tricalcium borate (Pnnm, No. 58) was studied in r2SCAN shifted to the HSE06 gap, where its onset of direct absorption at 1 per μm equals 6.79 eV, its computed onset above band gap equals 0.59 eV, its onset of direct absorption at 10 per μm equals 7.25 eV, its direct absorption at 589 nm equals 0.00 per μm and its efficiency of an ideal solar cell 0.5 μm thick by direct absorption equals 0.0 %. BeLa$_3$S$_7$Sc (P6$_3$, No. 173) was studied in r2SCAN+SOC, where its valence split off energy equals 0.12 eV, its valence spin splitting equals 21 meV and its conduction spin splitting equals 0.00 meV.